DFT results

| Compound | Symmetry | Theory | Result |
|---|---|---|---|
| Al₂AgCu₃ | C2/c | DFT (r2SCAN) | free-carrier plasma energy without interband screening 6.54 eV; smallest principal value of unscreened ħω_p 5.40 eV; lowest-energy plasmon 15.55 eV; −ε1/ε2 at 633 nm 0.48; total solar absorptance of an opaque surface 27 %; daylight transmittance of a 10 nm film 23 % |
| BaCuZn3 | Cmcm | DFT (r2SCAN) | free-carrier plasma energy without interband screening 4.19 eV; smallest principal value of unscreened ħω_p 4.11 eV; lowest-energy plasmon 11.00 eV; −ε1/ε2 at 633 nm 0.51; total solar absorptance of an opaque surface 33 %; daylight transmittance of a 10 nm film 25 % |
| SnAuPdY | F4̄3m | DFT (r2SCAN) | free-carrier plasma energy without interband screening 5.37 eV; lowest-energy plasmon 12.48 eV; −ε1/ε2 at 633 nm 1.4; total solar absorptance of an opaque surface 36 %; daylight transmittance of a 10 nm film 44 %; mean interband ε″ (800–2500 nm) 38 |
| InAg₂Sr₂ | P4/mbm | DFT (r2SCAN) | free-carrier plasma energy without interband screening 4.24 eV; smallest principal value of unscreened ħω_p 4.15 eV; lowest-energy plasmon 9.37 eV; −ε1/ε2 at 633 nm 0.60; total solar absorptance of an opaque surface 34 %; daylight transmittance of a 10 nm film 40 % |
| In₄HfMg₂ | Cmmm | DFT (r2SCAN) | free-carrier plasma energy without interband screening 4.10 eV; smallest principal value of unscreened ħω_p 3.54 eV; lowest-energy plasmon 12.07 eV; −ε1/ε2 at 633 nm 0.32; total solar absorptance of an opaque surface 36 %; daylight transmittance of a 10 nm film 21 % |
| AlPd₃Ca | Cm | DFT (r2SCAN) | free-carrier plasma energy without interband screening 3.93 eV; smallest principal value of unscreened ħω_p 3.33 eV; lowest-energy plasmon 9.92 eV; −ε1/ε2 at 633 nm 0.32; total solar absorptance of an opaque surface 41 %; daylight transmittance of a 10 nm film 32 % |
| AlWSi | P3₂12 | DFT (r2SCAN) | free-carrier plasma energy without interband screening 3.16 eV; smallest principal value of unscreened ħω_p 2.56 eV; lowest-energy plasmon 21.51 eV; total solar absorptance of an opaque surface 56 %; daylight transmittance of a 10 nm film 27 %; hyperbolic bandwidth 0.00 eV |
| Cu₄Nb₃Si₄ | Immm | DFT (r2SCAN) | free-carrier plasma energy without interband screening 2.78 eV; smallest principal value of unscreened ħω_p 2.18 eV; lowest-energy plasmon 18.98 eV; total solar absorptance of an opaque surface 48 %; daylight transmittance of a 10 nm film 21 %; hyperbolic bandwidth 0.00 eV |
| Ga₄ZnPt₃Ca₂ | P4̄m2 | DFT (r2SCAN) | free-carrier plasma energy without interband screening 5.12 eV; smallest principal value of unscreened ħω_p 3.43 eV; lowest-energy plasmon 13.70 eV; −ε1/ε2 at 633 nm 1.0; total solar absorptance of an opaque surface 29 %; daylight transmittance of a 10 nm film 34 % |
| MgPtGa2 | Cmcm | DFT (r2SCAN) | free-carrier plasma energy without interband screening 6.28 eV; smallest principal value of unscreened ħω_p 4.65 eV; lowest-energy plasmon 14.72 eV; −ε1/ε2 at 633 nm 0.64; total solar absorptance of an opaque surface 33 %; daylight transmittance of a 10 nm film 33 % |
| Ag₈Cu₄La | I4/mmm | DFT (r2SCAN) | free-carrier plasma energy without interband screening 4.43 eV; smallest principal value of unscreened ħω_p 3.58 eV; lowest-energy plasmon 7.87 eV; −ε1/ε2 at 633 nm 1.4; total solar absorptance of an opaque surface 26 %; daylight transmittance of a 10 nm film 39 % |
| Al₄Ag₆Ca | P6̄m2 | DFT (r2SCAN) | free-carrier plasma energy without interband screening 5.83 eV; smallest principal value of unscreened ħω_p 5.38 eV; lowest-energy plasmon 10.81 eV; −ε1/ε2 at 633 nm 0.99; total solar absorptance of an opaque surface 24 %; daylight transmittance of a 10 nm film 31 % |
| ZnAu₃Th₂ | Imm2 | DFT (r2SCAN) | free-carrier plasma energy without interband screening 3.99 eV; smallest principal value of unscreened ħω_p 3.32 eV; lowest-energy plasmon 13.35 eV; −ε1/ε2 at 633 nm 0.37; total solar absorptance of an opaque surface 37 %; daylight transmittance of a 10 nm film 26 % |
| HfZrCu2 | P4/mmm | DFT (r2SCAN) | free-carrier plasma energy without interband screening 4.16 eV; smallest principal value of unscreened ħω_p 3.30 eV; lowest-energy plasmon 14.18 eV; −ε1/ε2 at 633 nm 0.14; total solar absorptance of an opaque surface 43 %; daylight transmittance of a 10 nm film 31 % |
| Pd6AuIn2 | C2/m | DFT (r2SCAN) | free-carrier plasma energy without interband screening 5.80 eV; smallest principal value of unscreened ħω_p 5.51 eV; −ε1/ε2 at 633 nm 0.60; total solar absorptance of an opaque surface 33 %; daylight transmittance of a 10 nm film 32 %; hyperbolic bandwidth 0.00 eV |
| Cu8Zn2Al | Immm | DFT (r2SCAN) | free-carrier plasma energy without interband screening 7.71 eV; smallest principal value of unscreened ħω_p 7.21 eV; lowest-energy plasmon 11.23 eV; −ε1/ε2 at 633 nm 3.2; total solar absorptance of an opaque surface 18 %; daylight transmittance of a 10 nm film 47 % |
| Ir₆TaSc₅ | Immm | DFT (r2SCAN) | free-carrier plasma energy without interband screening 4.62 eV; smallest principal value of unscreened ħω_p 2.37 eV; lowest-energy plasmon 13.38 eV; −ε1/ε2 at 633 nm 0.11; total solar absorptance of an opaque surface 42 %; daylight transmittance of a 10 nm film 29 % |
| ScNdGe | I4/mmm | DFT (r2SCAN) | free-carrier plasma energy without interband screening 2.18 eV; smallest principal value of unscreened ħω_p 1.48 eV; lowest-energy plasmon 14.07 eV; total solar absorptance of an opaque surface 54 %; daylight transmittance of a 10 nm film 29 %; hyperbolic bandwidth 0.00 eV |
| Al₄GaW | P6₃22 | DFT (r2SCAN) | free-carrier plasma energy without interband screening 3.96 eV; smallest principal value of unscreened ħω_p 3.53 eV; lowest-energy plasmon 17.91 eV; total solar absorptance of an opaque surface 45 %; daylight transmittance of a 10 nm film 12 %; hyperbolic bandwidth 0.00 eV |
| LiSr2Pt4Ge3 | P-4m2 | DFT (r2SCAN) | free-carrier plasma energy without interband screening 4.25 eV; smallest principal value of unscreened ħω_p 3.46 eV; lowest-energy plasmon 13.21 eV; −ε1/ε2 at 633 nm 0.63; total solar absorptance of an opaque surface 41 %; daylight transmittance of a 10 nm film 46 % |
| Mn₂CaC₂ | I4/mmm | DFT (r2SCAN) | free-carrier plasma energy without interband screening 3.51 eV; smallest principal value of unscreened ħω_p 1.24 eV; lowest-energy plasmon 7.79 eV; total solar absorptance of an opaque surface 56 %; daylight transmittance of a 10 nm film 43 %; hyperbolic bandwidth 0.00 eV |
| Al₂MgLa₃ | P3̄m1 | DFT (r2SCAN) | free-carrier plasma energy without interband screening 2.03 eV; smallest principal value of unscreened ħω_p 1.82 eV; lowest-energy plasmon 5.01 eV; −ε1/ε2 at 633 nm 0.03; total solar absorptance of an opaque surface 40 %; daylight transmittance of a 10 nm film 17 % |
| GaZnCu₄TiSc | P4/mmm | DFT (r2SCAN) | free-carrier plasma energy without interband screening 4.17 eV; lowest-energy plasmon 14.44 eV; −ε1/ε2 at 633 nm 0.05; total solar absorptance of an opaque surface 47 %; daylight transmittance of a 10 nm film 39 %; hyperbolic bandwidth 0.00 eV |
| Pd7Cu2Au3 | Fmmm | DFT (r2SCAN) | free-carrier plasma energy without interband screening 4.94 eV; smallest principal value of unscreened ħω_p 4.53 eV; lowest-energy plasmon 22.85 eV; −ε1/ε2 at 633 nm 0.62; total solar absorptance of an opaque surface 31 %; daylight transmittance of a 10 nm film 28 % |